FeOsAl4 (Pmc21)
functional: HSE06
theoretical band gap: 0.00 eV

(110)-oriented NbMnIrAl surface (F-43m), 8.6 Å thin film
functional: PBEsol+DMFT
theoretical band gap: 0.00 eV

(110)-oriented Cu2HfSe2Te surface (C2/m), 7.7 Å thin film
functional: optB88-vdW
theoretical band gap: 1.28 eV

(100)-oriented SrAgTeF surface (P4/nmm), 4.3 Å thin film
functional: HSE06
theoretical band gap: 1.59 eV

(001)-oriented FeZn2 surface (Cmcm), 8.4 Å thin film
functional: r²SCAN+rVV10
theoretical band gap: 0.00 eV

(100)-oriented ScAgAs2 surface (P4/nmm), 9.6 Å thin film
functional: HSE06
theoretical band gap: 0.00 eV

(010)-oriented Zr4Zn2S surface (C2/m), 9.4 Å thin film
functional: HSE06
theoretical band gap: 0.00 eV

(11-20)-oriented SrAgIn2 surface (R-3m), 4.7 Å thin film
functional: LDA
theoretical band gap: 0.00 eV

(001)-oriented V4SiSe8 surface (F-43m), 10.0 Å thin film
functional: PBEsol
theoretical band gap: 0.00 eV

Fe2Sc4Si3Ge (Cm)
functional: HSE06
theoretical band gap: 0.00 eV

RhSbSe4 (C2/m)
functional: rVV10
theoretical band gap: 0.00 eV

NaAg2Cl3 (I4/mmm)
functional: HSE06
theoretical band gap: 2.74 eV